{"compound": "RbAsH2", "space_group": "#7", "method": "at 0 K, PBEsol", "maximum clamped Pockels coefficient r^S [pm/V]": 12.12, "maximum clamped electro-optic figure of merit n³r [pm/V]": 122.9, "max. n³r^S/ε (ε parallel to the field) [pm/V]": 9.54}
{"compound": "MoO3·2H2O", "space_group": "#4", "method": "at 0 K, r²SCAN+rVV10", "maximum clamped Pockels coefficient r^S [pm/V]": 46.88, "n³r^S in the optimum orientation [pm/V]": 425.1, "max. n³r^S/ε (ε parallel to the field) [pm/V]": 22.65}
{"compound": "TlBi3O4Cl2", "space_group": "#38", "method": "at 0 K, r²SCAN", "maximum clamped Pockels coefficient r^S [pm/V]": 6.26, "max. n³r^S/ε (ε parallel to the field) [pm/V]": 2.45, "n³r^S in the optimum orientation [pm/V]": 71.4}
{"compound": "TlTeO2F", "space_group": "#8", "method": "at 0 K, r²SCAN", "maximum clamped Pockels coefficient r^S [pm/V]": 12.83, "maximum clamped electro-optic figure of merit n³r [pm/V]": 90.5, "clamped n³r/ε in the optimal direction (ε parallel to the applied field) [pm/V]": 7.62}
{"compound": "ordered Mg0.5Zn1.5TiO4", "space_group": "#12", "method": "at 0 K, the Pockels tensor", "maximum clamped Pockels coefficient r^S [pm/V]": 0.00, "max. n³r^S/ε (ε parallel to the field) [pm/V]": 0.00, "n³r^S in the optimum orientation [pm/V]": 0.0}
{"compound": "α-BiB3O6", "method": "at 0 K, r²SCAN", "maximum clamped Pockels coefficient r^S [pm/V]": 5.39, "n³r^S in the optimum orientation [pm/V]": 34.0, "max. n³r^S/ε (ε parallel to the field) [pm/V]": 4.31}
{"compound": "LiAlSnSe4", "space_group": "#82", "method": "at 0 K, r²SCAN", "maximum clamped Pockels coefficient r^S [pm/V]": 5.96, "maximum clamped electro-optic figure of merit n³r [pm/V]": 78.7, "max. n³r^S/ε (ε parallel to the field) [pm/V]": 9.66}
{"compound": "VO2F", "space_group": "P1", "method": "at 0 K, r²SCAN", "maximum clamped Pockels coefficient r^S [pm/V]": 78.54, "n³r^S in the optimum orientation [pm/V]": 980.3, "max. n³r^S/ε (ε parallel to the field) [pm/V]": 39.15}
{"compound": "K5H(CN2)2", "space_group": "#130", "method": "at 0 K, the Pockels tensor", "maximum clamped Pockels coefficient r^S [pm/V]": 0.00, "clamped n³r/ε in the optimal direction (ε parallel to the applied field) [pm/V]": 0.00, "maximum clamped electro-optic figure of merit n³r [pm/V]": 0.00}
{"compound": "PbPO3F", "space_group": "#144", "method": "at 0 K, r²SCAN", "maximum clamped Pockels coefficient r^S [pm/V]": 2.12, "n³r^S in the optimum orientation [pm/V]": 9.3, "max. n³r^S/ε (ε parallel to the field) [pm/V]": 0.87}
{"compound": "Ca3La(BO3)3", "space_group": "#40", "method": "at 0 K, PBEsol", "maximum clamped Pockels coefficient r^S [pm/V]": 3.91, "maximum clamped electro-optic figure of merit n³r [pm/V]": 22.1, "max. n³r^S/ε (ε parallel to the field) [pm/V]": 1.38}
{"compound": "BaTiO2F2", "space_group": "#9", "method": "at 0 K, r²SCAN", "maximum clamped Pockels coefficient r^S [pm/V]": 15.33, "n³r^S in the optimum orientation [pm/V]": 105.1, "max. n³r^S/ε (ε parallel to the field) [pm/V]": 6.68}